Simulation summary

Ca12Bi2PSb3O3 (space group Fmm2) | HSE (remark: doubtful: it includes the strain energy of another functional's geometry) | ΔH_mix relative to Ca4BiSbO (I4mm) and Ca4PSbO (I4mm) 7.135 meV/atom